First-principles data

Within r2SCAN meta-GGA, the Al 2p core level of La2Au2Al in C2/m (reference: aluminium, in space group 225) is found to have a BE relative to EF of 72.00 eV, a XPS binding energy shift of -0.70 eV, an initial-state BE shift of -0.59 eV and a screening contribution to the core-level shift of -0.11 eV.